First-principles data

When rhombohedral yttrium nickelate (space group #167) is calculated with HSE (remark: doubtful: it includes the strain energy of another functional's geometry), the ΔHf is -2.2 eV per atom.
When tetragonal LuInGa2N4 (space group #82) is calculated with r²SCAN, the ΔHf is -0.7 eV per atom.
We ran HSE on TiNbAlC (space group P-3m1) and found that its ΔHf is -0.8 eV per atom.
When orthorhombic SrPbHf2S5O (space group #44) is calculated with LDA (remark: doubtful: it includes the strain energy of another functional's geometry), the ΔHf is -1.8 eV per atom.
We ran MACE-MPA-0 (machine-learned potential) on rhombohedral Hf2InN (space group #166) and found that its ΔHf is -1.0 eV per atom.
We ran GGA-PBEsol on orthorhombic HfZr2Ga3Al6 (space group #69) and found that its ΔHf is -0.5 eV per atom.
We ran HSE06+D3(BJ) on ZrTe2S (space group P21/m) and found that its ΔHf is -1.1 eV per atom.
We ran GGA-PBEsol on orthorhombic Sn2CGe (space group #42) and found that its ΔHf is 0.5 eV per atom.
We ran r²SCAN on NbRuSi (space group P4/nmm) and found that its ΔHf is -0.6 eV per atom.
We ran HSE on cubic W6RuCo (space group #200) and found that its ΔHf is 0.3 eV per atom.
When tetragonal ZnCoB (space group #129) is calculated with LDA, the ΔHf is -0.1 eV per atom.
We ran PBEsol+D3(BJ) on hexagonal gold(I) cyanide (space group #183) and found that its ΔHf is 0.5 eV per atom.
When orthorhombic Ta4SiCN2 (space group #25) is calculated with HSE, the ΔHf is -0.5 eV per atom.
When monoclinic BAl3N2As2 (space group #8) is calculated with HSE, the ΔHf is -0.6 eV per atom.
When rhombohedral Pb4SnSe2Te3 (space group #160) is calculated with LDA (remark: doubtful: it includes the strain energy of another functional's geometry), the ΔHf is -0.4 eV per atom.
When SnPbGe7Si (space group Cm) is calculated with optPBE-vdW, the ΔHf is 0.1 eV per atom.
We ran PET-OMAD-S (machine-learned potential) on cubic MgYAuAg (space group #216) and found that its ΔHf is -0.6 eV per atom.
We ran optPBE-vdW on tetragonal ZrTi2Ru (space group #99) and found that its ΔHf is -0.3 eV per atom.
We ran LDA on tetragonal Pt2As (space group #139) and found that its ΔHf is -0.1 eV per atom.
We ran RPA@r2SCAN on tetragonal Cu4SO3 (space group #121) and found that its ΔHf is -0.5 eV per atom.
We ran SCAN on monoclinic Cd2Zn4SOTe4 (space group #5) (remark: doubtful: it includes the strain energy of another functional's geometry) and found that its ΔHf is -0.6 eV per atom.
When cubic Zr3P4 (space group #220) is calculated with PET-OMat-S (machine-learned potential), the ΔHf is -1.1 eV per atom.
We ran PET-OMat-S (machine-learned potential) on monoclinic ordered CdPbAs0.5PSb0.5 (space group #5) and found that its ΔHf is 0.1 eV per atom.
We ran HSE on rhombohedral Sc2C3N6 (space group #167) and found that its ΔHf is -0.8 eV per atom.